Computed values

DFT-r2SCAN predicts that a neutral vacancy on the platinum sublattice in NiPt3Si4 [P2_1/m] (site 2e at 1.0 0.25 0.84, Pt-rich) has a formation energy of 1.67 eV.
PBE0 predicts that an oxygen–gallium divacancy in InGaZnO4 (IGZO) [P2/m] (an ordered alloy) has a metastable transition level above valence band (+1/0) of 1.24 eV.
r2SCAN with HSE06 band edges gives fluorine incorporated on the oxygen sublattice in O8Te3Zn2 [C2/c] (site 8f at 0.2 0.39 0.19) a zero phonon line (hole capture at charge -1) of 2.95 eV, a relaxation energy (hole capture at charge -1) of 0.97 eV, a mean phonon energy (hole capture at charge -1) of 48 meV, a classical barrier to nonradiative capture (hole capture at charge -1) of 1.02 eV, an emission peak if radiative (hole capture at charge -1) of 1.98 eV and an emission width at 300 K (hole capture at charge -1) of 0.59 eV.
DFT-r2SCAN gives the Al5CrRu6 (100) surface [Cmmm] (outermost layer Al5CrRu6, subsurface Al5CrRu6) a surface energy of 2.55 J/m2.
PBE0 predicts that a complex of magnesium incorporated on the hafnium sublattice and lanthanum incorporated on the hafnium sublattice in m-hafnia (remark: the host may rearrange around La_Hf–Mg_Hf(-1)) has a transition level above valence band (-1/-3) of 2.26 eV.
r2SCAN with HSE06 band edges predicts that a vacancy on the beryllium sublattice in BeGeN2 [Pna2_1] (in equilibrium with the phases into which the crystal would decompose) (remark: further charges may be stable) has a formation energy with Fermi level at valence band top (charge +4) of 4.73 eV, a formation energy with Fermi level at valence band top (charge +3) of 4.45 eV, a formation energy with Fermi level at valence band top (charge +2) of 4.51 eV, a formation energy with Fermi level at valence band top (charge +1) of 5.01 eV, a formation energy with Fermi level at valence band top (charge 0) of 5.88 eV and a formation energy with Fermi level at valence band top (charge -1) of 7.16 eV.
DFT-r2SCAN gives a neutral O vacancy in inverse spinel Zn2SnO4 [Imma] (site 8h at 0 0.02 0.23, O-rich) a unrelaxed formation energy of 4.60 eV and a change of net moment of 0.0 μB.
r2SCAN+rVV10 gives the CuO16S2Sb6 (010) surface [P-1] (outermost layer 2 O, subsurface Sb) a moment within spheres of topmost atoms (Cu) of 0.65 μB.
r2SCAN with HSE06 band edges gives C on O's site in La3BO3N2 [Pnma] (site 4c at 0.4 0.25 0.42, in the growth that favours it most) a formation energy with Fermi level in mid gap of 1.92 eV.
DFT-r2SCAN predicts that a random substitutional alloy of AlxMo1−xN (x = 0.875) [P6_3mc] has a formation energy of -1.35 eV/atom.
DFT-r2SCAN predicts that the C12La21Mn8Sn7 (100) surface [Fm-3m] (outermost layer 2 C, subsurface 4 La) has a work function of 2.73 eV.
r2SCAN with HSE06 band edges gives a vacancy on the gallium sublattice in GaLu5S9 [P-1] (remark: further charges may be stable) a unpaired electrons (charge +3) of 0.00, a unpaired electrons (charge +2) of 1, a unpaired electrons (charge +1) of 0.00, a unpaired electrons (charge -1) of 0.00 and a unpaired electrons (charge -3) of 0.00.
DFT-HSE06 predicts that the AsCd2P3Si2 (100) surface [C2] (outermost layer a half-occupied layer of AsP, subsurface CdSi, from the bulk band edges) has an electron affinity of 4.01 eV.
r2SCAN with HSE06 band edges predicts that C on O's site in Th2O(PO4)2 [Cmce] (site 16g at 0.17 0.18 0.42, in the growth that favours it most) (remark: further charges may be stable) has a formation energy with Fermi level in mid gap of 4.66 eV.
DD-RSH-CAM gives a vacancy on the sulfur sublattice in AgS3SrY [Pnma] (site 4c at 0.12 0.25 0.87) (remark: further charges may be stable) a transition level above valence band (+2/0) of 1.07 eV and a transition level below conduction band (+2/0) of 1.83 eV.
DFT-r2SCAN gives the CN4Zr5 (10-110) surface [R-3m] (outermost layer CN4Zr5, subsurface CN4Zr5) a tensile surface stress averaged over directions of 3.5 N/m.